{"formula": "Mo self-diffusion along the coincidence interface of Mo(110) with Ru(0001)", "case": "matched at 15:16 surface cells, rotated by 24.7°, Ru strained by 3% and 0.9%", "xc": "r2SCAN meta-GGA", "remark": "this method missed its lab check; an idealized interface; metastable, as the host can rebuild around the defect; may depend on the cell's width", "activation energy in the easiest direction minus the bulk value [eV]": -1.10}
{"formula": "rearranged form of bare β-Si3N4(0001)", "case": "recoil ejection of N from the surface, kick 50° from the outward normal at a random open azimuth to the N atom, which has 2 N-Si bonds to the surface and is outermost, 1.50 nm² cell at 0 K", "xc": "HSE06 on r²SCAN geometries", "remark": "not checked against measurements", "frozen-geometry removal energy E_rem of neutral N [eV]": 7.47}
{"formula": "Ru(0001), with a quarter layer of O in hcp hollows (2×2)", "case": "surface Ru atom (bonded to 9 Ru, and to F of the adsorbate; 1.2 Å below the adsorbate-free surface's top heavy atom) beside intact adsorbed SiMe3F, coverage 0.99 per nm²", "xc": "r²SCAN+rVV10", "Ru-Ru bond length (min) [angstrom]": 2.56, "length of the longest ruthenium–ruthenium bond [angstrom]": 2.71, "ruthenium–fluorine bond distance to the adsorbate [angstrom]": 2.27}
{"formula": "Y + Br⁻ dissociation channel of gas-phase YBr⁻", "xc": "ωB97M-V//ωB97X-D3(BJ)", "remark": "not checked against measurements; an atom's spin-orbit lowering may be too small", "dissociation energy at 0 K [eV]": 1.82}
{"formula": "the reaction Pt(CH3)2(CO)* → Pt(CH3)2* + CO* on Si-terminated PtSi(011) (axes b < a < c)", "xc": "RPBE//rev-vdW-DF2", "remark": "this method puts whole depositions too far uphill; a pose with a barely broken bond is lower", "Δ_rE for separately adsorbed species [eV]": -0.12}
{"formula": "CH3 adsorbed on Si-terminated NbSi2(10-12)", "xc": "rev-vdW-DF2", "remark": "this method missed its lab check on binding energies", "Gibbs free energy change on adsorption (harmonic) at 200 °C and 10 Pa [eV]": -1.28, "Gibbs free energy change on adsorption (harmonic) at 300 °C and 10 Pa [eV]": -1.03, "Gibbs free energy change on adsorption (harmonic) at 400 °C and 10 Pa [eV]": -0.79}
{"formula": "monoclinic P21/c Hf0.5Zr0.5O2 with 3.12% cation-site Mg doping and 1.56% of O sites vacant for charge compensation", "case": "+3% biaxial strain relative to the polar phase's (111) plane, lowest-energy orientation for this phase, one Zr16Hf15MgO63 SQS cell", "xc": "DFT-LDA", "remark": "not checked against measurements", "energy referenced to the polar Pca21 film [meV per formula unit]": -48.3}
{"formula": "gas-phase dissociative ionization e⁻ + SnCl4(PMe3) → SnCl3(PMe3)⁺ + Cl + 2 e⁻", "xc": "PBE0-D3(BJ)//ωB97X-D3(BJ)", "remark": "not checked against measurements", "thermodynamic energy threshold E_thr at 0 K [eV]": 9.56}
{"formula": "a Ge dangling bond (backed by three Ge) with added H near the interface of GeO2 on Ge(001) (model 2)", "case": "0.0 Å into the Ge from interface 2", "xc": "r2SCAN meta-GGA", "remark": "one site in one model; a lower structure may be missing; not checked against measurements", "energy change on passivation, with atoms exchanged with H2 molecules and the Fermi level at the centre of the germanium band gap (negative if energy is released) [eV]": -0.40}
{"formula": "the gas-phase reaction Al(N(CH3)2)Br2 → AlHBr2 + CH3NCH2", "xc": "RPBE//PBE0-D3(BJ)", "remark": "the same calculation in ωB97M-V missed its lab check on main-group barriers", "activation enthalpy ΔH‡ at 298 K, one step [kJ/mol]": 145.3}
{"formula": "rhombohedral-stacked WS2 bilayer in the AbA BcB configuration", "case": "stacking written from the bottom layer up, anion sites capitalized, field-effect doping with two symmetric gates, 300 K electronic temperature, no relaxation upon doping, top vacuum referenced to bottom vacuum, both extrapolated to the midpoint between the two surface atomic planes", "xc": "r²SCAN+rVV10", "remark": "this method missed its lab check", "Δφ (3×10¹³ holes/cm²) [mV]": -35.0, "Δφ (1×10¹³ holes/cm²) [mV]": -46.1, "Δφ (0.3×10¹³ holes/cm²) [mV]": -51.0, "potential step at zero carrier density [mV]": -53.3, "electrostatic potential difference across the stack at an electron concentration of 0.3×10¹³ cm⁻² [mV]": -38.4, "electrostatic potential difference across the stack at an electron concentration of 1×10¹³ cm⁻² [mV]": -26.2}
{"formula": "TiCp adsorbed on Al-terminated γ-TiAl(110)", "xc": "rev-vdW-DF2", "remark": "this method missed its lab check", "formation energy w.r.t. Ti(s) + CH4(g) + H2(g) [eV]": 3.79}
{"formula": "gas-phase EI fragmentation InBr3 + e⁻ → [InBr2]⁺ + Br + 2e⁻", "xc": "r²SCAN-D4//ωB97X-D3(BJ)", "remark": "not checked against measurements", "thermodynamic energy threshold E_thr at 0 K [eV]": 11.05}
{"formula": "amorphous In-Ga-Zn oxide (In:Ga:Zn = 2:1:2)", "case": "In atom (bonded to 6 O; 2.76 Å from the defect) at interstitial H (charge +1; as a hydroxyl; nearest metals Ga at 2.3 Å, Ga at 2.3 Å, Zn at 2.7 Å, In at 2.8 Å and Zn at 3.0 Å)", "xc": "r2SCAN meta-GGA", "remark": "not checked against measurements; a learned potential made the glass; without the cell's charged background, about 0.2 eV higher per unit of positive charge; with the core hole its sign may differ", "In 1s binding energy shift in the initial-state approximation, relative to the In mean in the pristine film [eV]": -0.36, "initial-state ΔBE(In 1s) vs. the same atom without the defect [eV]": 0.15}
{"formula": "gas-phase reaction e + GeF(NH2)3 → NH2⁺ + GeF(NH2)2 + 2e", "xc": "PBE0-D3(BJ)//ωB97X-D3(BJ)", "remark": "not checked against measurements", "thermodynamic energy threshold E_thr at 0 K [eV]": 14.75}
{"formula": "Si–N bond cleavage by HF together with H3O⁺ in the silicon nitride cluster model Si(NH2)2(OH)-NHSiH3 in aqueous solution", "case": "associative mechanism, 3 additional explicit waters, preformed etchant complex at 1 mol/L", "xc": "DLPNO-CCSD(T)/CBS//B3LYP-D4 plus ωB97M-V/SMD solvation", "remark": "this method missed its lab check; in ωB97M-V/SMD it lies below a neighboring minimum, so is no barrier from that side", "ΔG(TS2, 2 H transfers) vs. separated reactants at 25 °C [kJ/mol]": -58.0}
{"formula": "the aqueous cleavage of the Si-Ge bond of SiH(GeH3)2-GeH3 (a cluster model of SiGe) by water", "case": "3 further explicit waters, in pure water, associative path", "xc": "PBE0-D3(BJ)/SMD//B3LYP-D4", "remark": "this method missed its lab check", "ΔG(separated reactants → reactant complex) at 25 °C [kJ/mol]": 19.3, "ΔG for forming the first intermediate, an adduct, from the separate reactants at 25 °C [kJ/mol]": 113.2, "relative Gibbs energy ΔG of INT2 (bond cleaved, incoming group bound to the central atom, 25 °C, separated reactants as zero) [kJ/mol]": 102.8, "free energy at 25 °C of the third activated complex (2 hydrogen transfers) with the separated reactants taken as zero [kJ/mol]": 103.5, "free energy of the product complex with respect to the isolated reactants at 25 °C [kJ/mol]": -9.6}
{"formula": "wurtzite gallium(III) nitride", "sg": "P63mc", "case": "Ge-H pair (Ge_Ga–H_i), total spin moment of 0 μB in the +2 charge state and 1 μB in the +1 charge state, with a metastable structure in the +2 charge state", "xc": "DD-r²SCAN", "remark": "one charge is never the lowest (negative U); the pair isn't bound at some charges", "mass-weighted displacement ΔQ between charge states +2 and +1 [amu^½ Å]": 5.43, "maximum ionic displacement between the +2 and +1 charge states [angstrom]": 0.55}
{"formula": "tungsten mononitride", "sg": "Pm-3m", "case": "one F atom captured by the N monovacancy, F adjacent to 4 W and 8 N, including the cost of creating the N vacancy, relative to gas-phase F2 and pure nitrogen", "xc": "RPBE on rescaled r²SCAN geometries", "remark": "not checked against measurements", "heat of solution without zero-point correction [eV]": -1.22, "zero-point-corrected dissolution energy (zero-point term from r²SCAN) [eV]": -1.19}
{"formula": "gas-phase reaction Si(NMe2)4 + H2O → Si(NMe2)3(OH) + HNMe2", "xc": "transition-state theory on PBE0-D3(BJ)", "remark": "not checked against measurements; the barrier from the reactants' complex may be much higher", "log10 k_eff (s⁻¹) per molecule at 100 Pa co-reactant pressure and 200 °C": -9.1, "log10 k_eff (s⁻¹) per molecule at 100 Pa co-reactant pressure and 300 °C": -7.1, "log10 k_eff (s⁻¹) per molecule at 100 Pa co-reactant pressure and 400 °C": -5.7}
{"formula": "amorphous In-Ga-Zn oxide (In:Ga:Zn = 2:1:3)", "case": "O atom (bonded to 4 In; 3.77 Å from the defect) at an O vacancy holding one H (charge -1; as H on metal; the missing O was bonded to 2 In and 1 Zn; nearest metals Zn at 1.8 Å, In at 2.1 Å, In at 2.3 Å, In at 3.3 Å and In at 3.4 Å)", "xc": "HSE06 on r²SCAN geometries", "remark": "such values missed their lab check; a learned potential made the glass; metals trap two of the electrons, and in HSE06 such forms are almost never as stable as charge +1; includes a lasting rearrangement of the glass; the sign means little, as η is near 1", "C_Q (e²qQ/h) of ¹⁷O [MHz]": 1.73}
{"formula": "CH4 on Ni(111)", "xc": "RPBE//rev-vdW-DF2", "remark": "the same calculation in rev-vdW-DF2 missed its lab check", "adsorption energy, with more negative values meaning stronger binding [eV]": 0.08}
{"formula": "pristine TiN(100) against an amorphous SiO2 surface carrying 4.1 OH groups per nm²", "case": "initial uptake of Mo(C6H6)2 after the inhibitor bis(dimethylamino)dimethylsilane (100 Pa; a layer with a one-molecule gap in each cell wherever it stays), precursor pressure at the surface 10 Pa", "xc": "transition-state theory on rev-vdW-DF2//r²SCAN+rVV10 (no better than guessing on published processes)", "remark": "this method missed its lab check on sticking probabilities; first steps on ideal surfaces, not a film's selectivity; one patch of a glass that a learned potential made; the slab has a lower form; this approach missed its lab check on selectivity; uptake on SiO2 is rough; uptake on TiN(100) is rough", "log₁₀ of the uptake selectivity ratio, TiN(100) over SiO2, at 150 °C": 11.1, "log₁₀ of the uptake selectivity ratio, TiN(100) over SiO2, at 250 °C": 9.2}
{"formula": "formation of SiF3 and CH3F from SiF4 and CH3 via gas-phase abstraction", "xc": "PBE0-D3(BJ)//ωB97X-D3(BJ)", "298 K reaction enthalpy [kJ/mol]": 204.2}